Simulation summary

Task: estimate the hybrid DFT (HSE06) result for S on N's site next to a vacancy of N in wurtzite GaN (P63mc) (charge +1, spin 1/2, about C1 symmetry, nucleus: Ga with 4 N at 1.94 to 1.95 Å, 5.46 Å from the atom with the most spin) (remark: the isotropic part lacks core polarization).
Answer: isotropic ⁶⁹Ga hyperfine coupling a 45.9 MHz and axial ⁶⁹Ga hyperfine coupling b (A∥ = a + 2b) 2.01 MHz

Q: What does HSE06 on r2SCAN geometries give for an O atom (bonded to 3 Zn; 2.80 Å from the defect) at an O vacancy holding one H (charge -1; as H on metal; the missing O was bonded to 1 Ga and 3 Zn; nearest metals Zn at 1.5 Å, Ga at 1.7 Å, Zn at 2.0 Å, Zn at 2.3 Å and Ga at 3.4 Å) in amorphous In-Ga-Zn-O (In:Ga:Zn = 1:3:6) (remark: such values missed their lab check; a learned potential made the glass; metals trap two of the electrons, and in HSE06 such forms are almost never as stable as charge +1)?
A: The quadrupole coupling C_Q of ¹⁷O is 4.56 MHz.

Q: What does B3LYP-D4/C-PCM give for the second intermediate in the aqueous cleavage of the Ge-O bond of Ge(GeH3)(OH)2-OGeH3 (a cluster model of germanium's native oxide) by HF with H3O⁺ (3 further explicit waters, etchant at 1 mol/L, its parts already together, associative path; at this point: adduct)?
A: The Ge-O distance (bond to the leaving group) is 1.877 Å, the Ge-F distance (new bond) is 1.868 Å and the angle between the new bond and the bond to the leaving group is 86 degrees.

Q: What does DD-r2SCAN give for the N_O-N_O complex in cubic yttrium sesquioxide (most stable geometry for each charge state) (remark: not checked against measurements)?
A: The relaxation volume (charge +2, Fermi level at the valence band top) is 6.6 Å³ and the relaxation volume (charge +2, Fermi level at the conduction band bottom) is 15.9 Å³.

Q: What does a mean-field microkinetic model on rev-vdW-DF2 (worse than guessing on published processes) give for thermal ALD of Mo₅Si₃ on Si-terminated Mo₅Si₃(110) from Mo((CH₃)₃CN)2(N(CH₃)₂)2, then Si₃H₈ (doses: 10 Pa for 2 s then 100 Pa for 10 s, with 5 s purges) (remark: this model missed its lab check; growth from the precursor alone may be false; the model has no sink for the precursor's carbon, so any that stays limits growth; saturation is unsure, as dense layers rebuild the surface; no growth of Mo5Si3, with solid SiC favoured; that may be false, as this functional puts deposition too far uphill)?
A: The net Mo growth per cycle (200 °C) is 0.0060 atoms/nm² and the net Si growth per cycle (200 °C) is 0.012 atoms/nm².

Q: What does HSE06 on r2SCAN geometries give for an O atom (bonded to 3 Ga; to 3 Ga and 1 Zn without the defect; 2.78 Å from the defect) at an O vacancy holding two H (charge +2; as one H on metal and a hydroxyl; the missing O was bonded to 2 Ga and 1 Zn; nearest metals Zn at 1.7 Å, Ga at 1.8 Å, Ga at 3.1 Å, Ga at 3.3 Å and Ga at 3.3 Å) in amorphous gallium zinc oxide with an atomic Ga:Zn ratio of 2:1 (remark: such values missed their lab check; a learned potential made the glass; includes a lasting rearrangement of the glass)?
A: The quadrupole coupling C_Q of ¹⁷O is 5.54 MHz.

Task: estimate the HSE06 on r2SCAN geometries result for an O atom (bonded to 3 Ga; 3.58 Å from the defect) at an O vacancy (charge 0; the missing O was bonded to 1 In and 2 Zn; nearest metals Zn at 1.6 Å, In at 1.6 Å, Zn at 1.9 Å, Ga at 3.4 Å and Ga at 3.6 Å) in amorphous In-Ga-Zn-O (In:Ga:Zn = 1:2:1) (remark: such values missed their lab check; a learned potential made the glass).
Answer: quadrupole coupling C_Q of ¹⁷O 4.49 MHz

Task: estimate the DFT (r2SCAN) result for crystalline GaSb (F-43m) containing 6.25 Mg_Ga impurities per hundred Ga sites (1.1×10²¹ cm⁻³) (periodically repeated neutral impurity, at the pure host's r2SCAN+rVV10 lattice constants, SOC not included) (remark: not checked against measurements).
Answer: band velocity relative to the undoped band's (corrected for the array's band folding, at the Fermi surface) 0.94, spectral weight kept by the unfolded band (at the Fermi surface) 89 %, share of the band on Mg (at the Fermi surface) 0.8 % and share of the band on the replaced atom before doping (at the Fermi surface) 1.5 %

Task: estimate the r2SCAN+rVV10 result for a Cl atom (bonded to Hf) of intact adsorbed HfCl4 on (0001) face of wurtzite-structure ZnO after hydroxylation, carrying 5.6 OH bridges per nm² (θ = 0.92 nm⁻²) (remark: the slab has an unscreened polarization field; a bond of the surface opens).
Answer: bond length Cl-Hf 2.33 Å and height above the adsorbate-free surface's top heavy atom 3.9 Å

Q: What does rev-vdW-DF2 give for an ordered monolayer of the thiol C11H25NS (R-SH → RS* + ½ H2, R = 11-aminoundecyl) on pristine Ag(111) (surface density 3.97 molecules per nm², 2 in each cell) (remark: this kind of calculation missed its lab check; without the metal adatoms that real thiolates bind)?
A: The monolayer thickness (from the uncoated surface's top atom to the molecules', not counting H) is 12.3 Å.

Q: What does DFT (r2SCAN) give for Mn-for-Ir substitution at the CSL interface of IrAl(110) and WC-type TaN(0001) (Ta-terminated) (one solute per 1.14 nm² of interface, lattice-matched at 9:16 surface cells with a 5.9° twist, mismatch strain of -0.4% and -4.2% taken up by TaN) (remark: not checked against measurements; an idealized interface, with no sites tried inside the TaN; the host has moments that may be an artifact; the conductor would break within itself first)?
A: The free-surface segregation energy from a substitutional site in bulk IrAl (negative if bound) (solute on the TaN fracture surface) is 0.66 eV.

Q: What does r2SCAN molecular dynamics give for one impact of a neutral 35 eV Ar atom on Mo(110)(2×1)-O at half-monolayer coverage, threefold-hollow sites (incident along the surface normal, impact point 0.1 Å from the centre of the widest gap among the topmost atoms, path 1.57 Å from Mo at 0.1 Å below the top and 1.60 Å from Mo at 0.1 Å below the top, substrate at 0 K, depths relative to the highest host atom, positive downward) (remark: one trajectory, not a mean)?
A: The kinetic energy of the slab (at 36.5 fs) is 9.88 eV, the kinetic energy of the slab (at 51.4 fs) is 15.83 eV, the kinetic energy of the slab (at 74.4 fs) is 12.05 eV, the kinetic energy of the slab (at 104.3 fs) is 9.04 eV, the kinetic energy of the slab (at 132.5 fs) is 6.16 eV and the kinetic energy of the slab (at 159.8 fs) is 9.10 eV.

Task: estimate the RPBE+D4 result for Mn at the coincidence interface of Cu(111) with two sheets of 2H-MoS2 (one solute per 1.04 nm² of interface, lattice-matched at 19:12 surface cells with a 6.6° twist, mismatch strain of -0.2% and -0.2% taken up by MoS₂) (remark: not checked against measurements; an idealized interface, with no sites tried inside the MoS2).
Answer: segregation energy from a substitutional site in bulk Cu (negative if bound) (most stable site) -0.09 eV

Q: What does PBE0-D3(BJ) on r2SCAN+rVV10 geometries give for the reaction Al-O + HF → Al-F + H-O of one molecule with one Al-O bond in non-crystalline MgAl₂O₄ (local environment of one typical 1.74 Å bond: 4 O around the attacked Al, 2 Al and 1 Mg around the leaving O, whose remaining bonds make 94° and 122° with that bond) (remark: a learned potential made the glass; the molecule falls apart with no barrier; the attacked bond doesn't fully break)?
A: The theoretical gap of the cell at Γ (in the product) is 5.80 eV.

Task: estimate the PBEsol on r2SCAN geometries result for an extra Ir atom in amorphous ZrSiO4 (charge 0, mean over cells) (remark: not checked against measurements; a learned potential made the glass; a lower path may be missing).
Answer: barrier to migrate 10 Å from its lowest site 2.47 eV

Task: estimate the r2SCAN with a full core hole result for the mean spectrum of 8 random O atoms in amorphous In-Ga-Zn oxide (In:Ga:Zn = 3:2:1) (defect-free, quenched sample 5, 1 eV broadening, energy scale calibrated to ZnO's measured peak) (remark: not checked against measurements; a learned potential made the glass).
Answer: peak cross-section of the O K-edge absorption (the only peak) 0.95 Mb